Computed values

At the SevenNet-0 (machine-learned potential) level, a neutral vacancy on the S sublattice in PdVS<sub>2</sub> in P-6m2 (supercell size: 36 atoms, reference: pure elements) shows a formation energy E<sub>f</sub> of 2.14 eV.
According to PBEsol, a neutral Al-on-In antisite defect (site 1 of 2) in AlIn<sub>3</sub>As<sub>4</sub> in R-3m (supercell size: 32 atoms, reference: pure elements) has a formation energy E<sub>f</sub> of -0.17 eV.
At the r2SCAN level, a neutral Cu-on-Si antisite (3-fold site) in CaLa2Cu4Si4 in Immm (33-atom cell, from the pure elements) shows a formation energy E<sub>f</sub> of 1.44 eV.
According to PBEsol, a neutral vacancy on the Ta sublattice (site 3 of 3) in TiNb<sub>2</sub>Ta<sub>3</sub>C<sub>6</sub> in P1 (supercell size: 24 atoms, reference: pure elements) (remark: doubtful: it relaxed to a cell whose proportions differ from the given one's by over 8%) has a formation energy E<sub>f</sub> of 5.89 eV.
At the HSE06+D3(BJ) level, a neutral S-on-Sn antisite defect (site 1 of 2) in MoWSn<sub>2</sub>S<sub>8</sub> in P3m1 (supercell size: 36 atoms, reference: pure elements) (remark: doubtful: it includes the strain energy of another functional's geometry) shows a formation energy E<sub>f</sub> of 1.81 eV.
According to r2SCAN, a neutral B vacancy in LiCa4B3N6 in Im-3m (28-atom cell, from the pure elements) has a formation energy E<sub>f</sub> of 5.22 eV.
According to PBEsol, a neutral Cu interstitial in TlMnVCl6 in P312 (27-atom cell, from the pure elements) has a formation energy E<sub>f</sub> of 0.75 eV.
At the r2SCAN level, a neutral vacancy on the N sublattice (next to 3 In and 1 Y) in GaIn<sub>6</sub>YN<sub>8</sub> in P-42m (supercell size: 32 atoms, reference: pure elements) shows a formation energy E<sub>f</sub> of 1.87 eV.